At the r2SCAN level, P substituting for Al at the coincidence interface of Al-terminated θ-CuAl2(001) with Ti(0001) (lowest-energy site, 1 solute atom per 1.08 nm², 3:15 coincidence of surface unit cells, 15° in-plane rotation, Ti strained by 0.1% and -3.6%) (remark: an idealized interface, with no sites tried inside the Ti; the partner has distorted; the host has moments that may be an artifact; the interface was relaxed in a higher electronic state) shows a shortest P-Cu distance from the solute of 2.41 Å, a shortest P-Ti distance from the solute of 2.44 Å, a shortest P-Al distance from the solute of 2.53 Å and a Voronoi volume of the P solute of 14.4 Å³.